When the initial uptake of tetrakis(tert-butoxo)hafnium after the inhibitor acetylacetone (enol) (100 Pa; a layer with a one-molecule gap in each cell wherever it stays) on clean Cu(111) surface versus an a-HfO2 surface with 6.7 OH groups per nm² (precursor at 10 Pa) is calculated with transition-state theory on rev-vdW-DF2//r2SCAN+rVV10 (no better than guessing on published processes) (remark: this method missed its lab check on sticking probabilities; first steps on ideal surfaces, not a film's selectivity; one patch of a glass that a learned potential made; the limits are for a further step that takes 1 s or no time; this approach missed its lab check on selectivity; uptake on Cu(111) may be too high; uptake on HfO2 is rough), the lower limit of log10 of the uptake rate on Cu(111) over that on HfO2 (250 °C) is 16.0 and the upper limit of log10 of the uptake rate on Cu(111) over that on HfO2 (250 °C) is 18.9.